HISS run on SH-treated Ga dangling bond (N3 back-bonded) near the Si3N4/GaN interface on the polar faces, 0.6 Å into the GaN from interface 1, the Ga face, (0001), of GaN against Si3N4 (remark: one site in one model; a metastable level in HSE06; the glass itself may hold the carrier; a lower structure may be missing; the passivant also bonds to other atoms; a nearby site is lower; a lower state of another sort isn't counted; the defect moves or rebonds away from this site; the carrier is trapped on other atoms nearby; its depth differs with its charge; the same calculation in HSE06 missed its lab check) finished: trap energy E_T − E_V for the +1/0 transition, with respect to the GaN valence band = 0.83 eV
r²SCAN run on Zn2SnO4 (P4122) with Sb on 6.25% of the Zn sites (1.5×10²¹ cm⁻³), periodic array of neutral dopants, site beside 4 O, at the undoped r2SCAN lattice, site symmetry 2, no spin-orbit coupling (remark: not checked against measurements) finished: doping-induced shift of the lowest VBM-derived level = -0.162 eV, spectral weight carried by the lowest component of the split valence band maximum = 24 %, dopant-induced energy shift of the second-lowest-lying state split from the valence-band edge = -0.067 eV, spectral weight of the second-lowest VBM-derived level = 11 %, change on doping of the energy of the third-lowest level split off the valence band edge = 0.000 eV, third-lowest split VB-edge level spectral weight = 57 %